compound & symmetry & system & functional & remark & result \\
\hline
Ta2Rh2GaAl & Amm2 & - & DFT-PBEsol & doubtful: it relaxed to a cell whose proportions differ from the given one's by over 8% & near-Fermi-level density of states (DOS, window half-width ≈ 0.4 eV) 0.493 states/eV per atom \\
Ag2Al & P4/nmm & (101) surface, 11.1 Å film & DFT-PBEsol & - & γ$_{surf}$ 1.10 J m-2 \\
ordered In$_{0.75}$Al$_{0.25}$P$_{0.25}$Sb$_{0.75}$ & Pmm2 & neutral P$_{\mathrm{i}}$, 32-atom supercell, referenced to the pure elements & DFT-PBEsol & doubtful & E$_{form}$ 1.62 eV \\
NaSrAs & F-43m & - & SOGGA & - & calculated lowest direct bandgap 1.455 eV \\
Pd$_{5}$Al$_{3}$ & Pbam & Pt$_{\mathrm{Pd}}$ (next to 5 Al and 7 Pd), 1-in-20 replacement & PET-OMat-S (machine-learned potential) & - & substitution energy E$_{sub}$ -0.15 eV \\
Sc$_{2}$S$_{3}$ (discandium trisulfide) & R$\bar{3}$ & Zr$_{\mathrm{Sc}}$ (site 1 of 3), 1-in-12 replacement & SCAN & doubtful: it includes the strain energy of another functional's geometry & substitution energy E$_{sub}$ 1.21 eV \\
ZrMoN$_{2}$ & Pnma & B$_{\mathrm{N}}$ (next to 3 Mo and 3 Zr), 1-in-16 replacement & hybrid DFT (HSE06) & - & substitution energy E$_{sub}$ 1.10 eV \\
Ta$_{2}$Ge(101) & I4/mcm & d$_{slab}$ = 6.0 Å & r²SCAN+D3(BJ) & - & γ$_{surf}$ 2.69 J m-2 \\
H$_{2}$CuSe$_{2}$O$_{6}$ & P2$_{1}$/c & - & PBE0 & not the ground state; doubtful & calculated width of the largest electronic gap close to E$_{F}$ 4.396 eV \\
CdHgZnS3 & P21 & (100) surface, 6.0 Å film & BEEF-vdW & doubtful: it includes the strain energy of another functional's geometry & γ$_{surf}$ 0.34 J m-2 \\
CaAgAuGeS$_{2}$Se$_{2}$ & C2 & - & hybrid DFT (HSE06) & doubtful: the cell and its end members may not have kept one structure & mixing enthalpy with respect to C2 CaAu$_{2}$GeS$_{2}$Se$_{2}$ and C2 CaAg$_{2}$GeS$_{2}$Se$_{2}$ 3.950 meV atom⁻¹ \\
MnB (manganese monoboride) & I4$_{1}$/amd & vanadium incorporated on the manganese sublattice, 1-in-16 replacement & r²SCAN+rVV10 & doubtful: it includes the strain energy of another functional's geometry & substitution energy E$_{sub}$ -0.32 eV \\
δ-tungsten mononitride & - & Se$_{\mathrm{N}}$, 1-in-18 replacement & MS1 & doubtful: it includes the strain energy of another functional's geometry & substitution energy E$_{sub}$ 3.88 eV \\
In$_{2}$GaP$_{2}$As(010) & Cm & d$_{slab}$ = 4.1 Å & SCAN+rVV10 & doubtful: it includes the strain energy of another functional's geometry & γ$_{surf}$ 0.63 J m-2 \\
Ti4SiC2S & P-6m2 & B substituting for C, 1 in 8 & r²SCAN+D3(BJ) & - & substitution energy E$_{sub}$ 1.02 eV \\
YbBi2O4I & P4/mmm & S substituting for O, 1 in 16 & DFT (r2SCAN) & doubtful: two programs disagree under PBEsol & substitution energy E$_{sub}$ 3.41 eV \\